First-principles data

formula & space group & case & theory & remark & result & experiment \\
\hline
Au12 Bi2 Ca1 Pb3 & P3m1 & - & r²SCAN & - & formation energy per atom -0.17 eV per atom & - \\
body-centered cubic thorium & - & - & r²SCAN & - & formation energy per atom 0.16 eV per atom & - \\
zinc-blende SiC(111) with NC bound to its Si face (strain −1%) & - & - & PBEsol & counted from the hydrogen-terminated face & surface stress change -2.36 N/m & - \\
S in Al47In1N48 & - & - & HSE (32% exact exchange) & - & E − E(unstrained binaries) 13 meV per cation & - \\
(011) Ge4 La3 Mg4 surface & Immm & - & r²SCAN & - & E_vac − EF 2.35 eV & - \\
F4 Li2 Pd1 & I4/m & - & r2SCAN+rVV10 & - & net magnetization 0.00 μ_B/atom & - \\
LiOs & P4/nmm & - & PBE & - & mass per unit volume 11.25 g/cc; cohesive energy of the solid 4.78 eV per atom; density of states at the Fermi level 0.92 per eV per atom & - \\
FeSi4P4 & P1 & - & r2SCAN+rVV10 & - & net magnetization 0.00 μ_B/atom & - \\
BaBr₂·2H₂O & I4mm & - & r²SCAN & - & mass per unit volume 3.47 g/cc; cohesive energy of the solid 3.72 eV per atom & BaBr2(H2O)2 (C2/c): density = 3.69 g/cm³ (specific gravity) \\
As2 Ba1 V2 & I4/mmm & - & PBEsol & - & net magnetization 0.00 μ_B/atom & - \\
CaN & C2/m & (401) surface & r2SCAN+rVV10 & - & surface energy 0.94 J m⁻² & - \\
As4 Bi3 O16 Y1 & P4̄m2 & - & r²SCAN & - & volume per atom 13.9 Å³/atom & - \\